Calculated properties

transition-state theory on ωB97M-V//r²SCAN+rVV10 run on non-crystalline Al₂O₃ with 7.2 surface OH groups per square nanometer, reaction Mo(CO)6 → Mo(CO)5* + CO at a full inhibitor layer of methanesulfonic acid (bound by MeSO3H + OH* → CH3SO3* + H2O; 3.6 per nm²), lateral cell area 1.11 nm², under 10 Pa of gas (remark: not checked against measurements; an unconfirmed saddle; one patch of a glass that a learned potential made; the slab has a lower form; with estimated vibrations) finished: lg(r_net / s⁻¹) per site, competing pathways excluded, T = 150 °C = -26.5, lg(r_net / s⁻¹) per site, competing pathways excluded, T = 250 °C = -21.2, lg(r_net / s⁻¹) per site, competing pathways excluded, T = 350 °C = -17.6
transition-state theory on r²SCAN+rVV10 run on bare copper(111), reaction C2H5* + H2 → C2H6 + H* at a full inhibitor layer of iodoethane (bound by EtI → C2H5* + I*; 2.7 per nm²), lateral cell area 1.48 nm², under 10 Pa of gas (remark: this method missed its lab check on layers' densities and losses) finished: lg(r_net / s⁻¹) per site, competing pathways excluded, T = 150 °C = -2.4, lg(r_net / s⁻¹) per site, competing pathways excluded, T = 250 °C = -1.4, lg(r_net / s⁻¹) per site, competing pathways excluded, T = 350 °C = -0.6, lg(r_net / s⁻¹) per site, competing pathways excluded, T = 450 °C = -0.1